Simulation summary

With HISS + transition-state theory with r2SCAN prefactors, we obtain for O vacancy in a-InGaZnO4 (simulation cell of 168 atoms, sample ID 8) (remark: a learned potential made the glass; not checked against measurements; corrected for the glass's own relaxation; a lower path may be missing) an Ea of defect diffusion in charge state +2, 100–400 °C of 1.76 eV and a lg(D0 / cm² s⁻¹), charge state +2, Arrhenius fit over 100–400 °C of -0.8.